Calculated properties

When Rh<sub>2</sub>SiAs<sub>2</sub>Te (P2<sub>1</sub>) is calculated with HSEsol, the calculated least direct gap is 1.02 eV and the density is 8.04 g/cm³.

When CuAl5O8 (F-43m) is calculated with r²SCAN, the magnetic moment is 0.00 μB per atom.